According to TASK on r2SCAN geometries, MgZnO2 (Pmc21) with Mo on 3.12% of the Mg sites (6.6×10²⁰ cm⁻³) (ordered alloy, periodic array of neutral dopants, at the undoped r2SCAN lattice, site symmetry 1, no spin-orbit coupling) (remark: the same calculation in HSE06 missed its lab check; another form is close in energy, and other methods may prefer it; dopant states pin the Fermi level, so the carrier count is an estimate) has a Fermi level position with respect to the valence band edge (EF − Ev) of 4.227 eV and an increase in the optical gap ΔEg,opt of 0.448 eV.
At the r2SCAN+rVV10 level, the hydrogen interstitial (H_i) in the vicinity of the monolayer MoS₂/a-SiO₂ interface (0.4 Å inside 1L MoS₂ from interface #2, 1 O neighbours at charge +1, 1 S neighbours at charge -1) (remark: one site in one model; not converged with the cell's size; its depth differs with its charge; the same calculation in HSE06 missed its lab check) shows a disproportionation energy U_eff for 2 D^q → D^(q+1) + D^(q−1), q = 0 of 0.27 eV.
At the r2SCAN+rVV10 level, HBr-covered hexagonal La₂O₃(0001) (0.8 HBr per nm², starting from the bare surface) (lateral cell area of 1.20 nm²) shows an avg. Bader partial charge prior to modification, surface O binding 1 added H of -1.38 e, a mean QTAIM (Bader) atomic charge of surface O in the modified surface, 1 added H attached of -1.34 e, a ⟨d(O–La)⟩ of the intact back bonds before modification for surface O bonded to 1 of the added H atoms of 2.348 angstrom and an avg. O-La back bond length, modified surface, intact bonds, surface O with 1 added H of 2.531 angstrom.
According to r2SCAN meta-GGA, wurtzite GaN with Zn on 25% of the cation sites and Sn on 25% of the cation sites (stress-free, one quasi-random Ga24Zn12Sn12N48 cell, single domain) (remark: the same calculation in r2SCAN+rVV10 missed its lab check; the gap is narrow, which makes responses unsure) has a piezoelectric coefficient d33 of 4.2 pm/V, a piezoelectric coefficient d31 of -2.1 pm/V, a piezoelectric coefficient d15 of -4.3 pm/V and a d33,f piezo coefficient of a clamped thin film (c-axis direction) of 2.99 pm/V.
According to LAK on r2SCAN geometries, an O atom (bonded to 4 Ga; 3.71 Å from the defect) at an O vacancy holding two H (charge 0; as two H on metals; the missing O was bonded to 3 Ga; nearest metals Ga at 2.0 Å, Ga at 2.1 Å, Ga at 2.5 Å, Ga at 3.4 Å and In at 3.5 Å) in indium gallium oxide (amorphous, 1 In per 5 Ga) (remark: such values missed their lab check; a learned potential made the glass) has a C_Q (e²qQ/h) of ¹⁷O of 2.95 MHz.
At the optB88-vdW//rev-vdW-DF2 level, the reaction Ir(C2H4)2Cp(g) + 11/4 O3(g) → Ir(s) + 3/4 CpH(g) + 2 C2H4(g) + 5/4 CO2(g) + 11/4 O2(g) + 1/4 H2O(g) (remark: this method missed its lab check, putting depositions too far uphill) shows an electronic energy change of the reaction, ΔE of -9.61 eV, a ΔG_rxn (200 °C, each gas at 1 bar) of -12.04 eV, a ΔG_rxn (300 °C, each gas at 1 bar) of -12.53 eV and a ΔG_rxn (400 °C, each gas at 1 bar) of -13.01 eV.
At the transition-state theory on r2SCAN+rVV10 level, the etch step (*N)SiF3 + H2O(g) → *NH + SiF3(OH)(g) (H2O breaking the last Si-N back bond; once the site has reacted with 2 HF; the site also has a dative bond to *NH2) on β-Si₃N₄(101̄0) with NH₂ and NH coverages of 4.5 and 4.5 nm⁻² (periodic slab with a lateral area of 1.32 nm²) (remark: this method missed its lab check on barriers; a higher saddle may lie on the way) shows a base-10 logarithm of the reaction rate in s⁻¹ per unoccupied site, starting from the gaseous reactant at 1 Torr and 25 °C of -0.5, a base-10 logarithm of the reaction rate in s⁻¹ per unoccupied site, starting from the gaseous reactant at 1 Torr and 250 °C of 0.4, a base-10 logarithm of the reaction rate in s⁻¹ per unoccupied site, starting from the gaseous reactant at 1 Torr and 600 °C of 0.9, a log10 of the rate constant in s⁻¹ for reaction from the adsorbed state at 25 °C of -0.3, a log10 of the rate constant in s⁻¹ for reaction from the adsorbed state at 250 °C of 4.8 and a log10 of the rate constant in s⁻¹ for reaction from the adsorbed state at 600 °C of 7.5.
According to HSE06-D3(BJ)//r2SCAN+rVV10, the ligand transfer Cl* + Al(CH3)3 → CH3* + AlCl(CH3)2, which hands CH3 to a top Co atom (originally bonded to 5 Cl) on CoCl2(10-14) (1.49 nm² cell) (remark: not checked against measurements; its electronic state is in doubt) has an energy of reaction from the isolated reactants to the adsorbed products, without desorption of 0.01 eV and a desorption energy of the product molecule of 0.75 eV.
According to PBEsol with a finer k-mesh on r2SCAN+rVV10 geometries, a slab of hexagonal wurtzite Al₀.₈₆Sc₀.₁₄N(0001) in contact on both sides with the N-terminated surface of short-circuited WN(0001) electrodes (8 cation layers, cation-ordered alloy with the minority species in zigzag chains, NiAs-structured WN strained into lattice match with the film, sharp-interface monodomain model) (remark: the same calculation in HSE06 missed its lab check; an electrode reconstructed) has an electron injection barrier at the electrode from which the polarization points away of 2.61 eV, an n-type SBH (polarization into the interface) of 2.93 eV, a p-type SBH (polarization away from the interface) of 0.80 eV and a φBp at the interface where P points from the film into the electrode of 0.48 eV.
At the RPBE ΔSCF on r2SCAN+rVV10 geometries level, an N atom (bonded to H and 2 C, and to Si of the surface) of intact adsorbed HNEtMe on pristine CoSi₂(111) terminated by a complete Si–Co–Si triple layer (adsorbed at an areal density of 0.91/nm²) (remark: not checked against measurements) shows a core-level N 1s binding-energy shift (relative to N bonded to H and 2 C in gaseous HNEtMe, after adding the adsorbate-free surface's work function) of 1.08 eV.
According to r2SCAN+rVV10//rev-vdW-DF2, the reaction CH3CH2OH* → CH3CHOH* + H* on Rh(111) precovered with 1.9 (Cp) per nm² (1.57 nm² cell) (remark: the same calculation in rev-vdW-DF2 missed its lab check on clean surfaces' barriers; the slab's lower magnetic state isn't used) has an activation barrier relative to the adsorbed reactant of 0.65 eV and a reverse activation energy relative to the separately adsorbed products of 0.85 eV.
According to r2SCAN+rVV10, OH adsorbed on the clean anatase TiO₂(001) surface (molecular adsorption, coverage 0.78 nm⁻²) (remark: not checked against measurements; the real surface's reconstruction is left out; the surface is metastable, as it has a lower form; a bond of the surface opens) has an adsorption energy (negative if bound) of -2.43 eV.